crystal  system  functional  remark  net Cu loading per cycle at T = 200 °C [atoms/nm²]  net Cu loading per cycle at T = 300 °C [atoms/nm²]  net Cu loading per cycle at T = 400 °C [atoms/nm²]
thermal ALD of Cu on Cu(111) with an Cu(dmap)2 half-cycle followed by an O₃ half-cycle  doses: 10 Pa for 2 s then 100 Pa for 10 s, with 5 s purges, dmap: 1-dimethylamino-2-propoxide  a mean-field microkinetic model on rev-vdW-DF2 (worse than guessing on published processes)  this model missed its lab check; deposition by the precursor itself is probably false at low temperatures; the growth of metal is probably false, as such processes give oxides; the precursor already loosens a ligand as it lands; the model has no sink for the precursor's carbon, so any that stays limits growth; saturation is unsure, as dense layers rebuild the surface; unlimited, CVD-like growth from an endless supply of gas  13000  130000  120000